| Compound | Space group | Case | Method | Remark | Result |
|---|---|---|---|---|---|
| WMoVSe6 | Cm | sheet, 2 layers | rVV10 | - | work function 5.31 eV |
| Y3Sc7 | C2/m | (110) surface, 9.0 Å film | r²SCAN+D3(BJ)-ATM | - | work function 2.98 eV |
| Ta2VO6 | P42/mnm | Te substituting for Ta, 25% Te | r2SCAN | not the ground state | a-axis lattice constant 4.746 angstrom; unit-cell parameter c 9.449 angstrom; average distance from the impurity site to the 6 nearest atoms 2.171 angstrom; volumetric strain based on volume per atom 2.597 % |
| SnZnKCs | Amm2, orthorhombic | V_Cs⁰ center, 32-atom cell, from the pure elements | LDA | doubtful: it includes the strain energy of another functional's geometry | E_form 1.35 eV |
| Ni2PtFe3 | - | (110) slab, about 7 Å thick (on the ordered crystal's own axes), with Ru for the outermost Fe | PBEsol | - | work function 5.11 eV |
| Al2Ga3P2As3 | Cm, monoclinic | V_As⁰ center (next to 3 Al and 1 Ga), 30-atom cell | LDA | doubtful | M_tot per cell 0.000 μ_B; maximum site-projected spin moment 0.000 μ_B |
| Ti2In | Cmcm | Ga substituting for In, 1 in 12 | r²SCAN+SOC | doubtful: it includes the strain energy of another functional's geometry | substitutional energy -0.40 eV |
| MoVTa4 | P4/mmm, tetragonal | - | PBEsol | - | lowest ω_opt(Γ) (< 0 if imaginary) 44.99 cm-1 |
| CrGa2ScO6 | R3, rhombohedral | - | PBEsol | - | electron effective mass 0.62 m_e |
| AlCo2Zr2 | Immm, orthorhombic | B_i⁰ center, 30-atom cell | r²SCAN+rVV10+SOC | - | electronic density of states near the Fermi level (within about 0.4 eV) 0.772 states/eV per atom |
| Ca4InSb | P4/mmm | P substituting for Sb, 1 in 4 | r2SCAN | - | substitutional energy 0.23 eV |
| RuBa2LiO6 | Fm-3m, cubic | - | SevenNet-0 (machine-learned potential) | - | longitudinal acoustic velocity (polycrystalline average) 4.867 km/s; transverse elastic wave velocity in the polycrystal 2.595 km/s; Debye characteristic temperature from elastic data 361.9 K |
| IrMgGe | P4/nmm, tetragonal | Mn_Ir center, 1 in 8 | HSE03 | - | electronic density of states near the Fermi level (within about 0.4 eV) 0.317 states/eV per atom; spin polarization near the Fermi level 1.54 %; M_tot per cell 3.343 μ_B; maximum site-projected spin moment 3.903 μ_B |
| Sn3Ge4C | P3m1 | - | HISS | - | theoretical bandgap energy 0.00 eV |
| CuPt2Co(11-20) surface | R3m, rhombohedral | 6.7 Å film | r2SCAN | - | magnetic moment 0.64 μB per atom |
| Zn3MgSe3Te | P3m1, trigonal | Mg_i⁰ center, 32-atom cell, from the pure elements | PET-MAD-S 1.6 (machine-learned potential) | - | E_form 0.98 eV |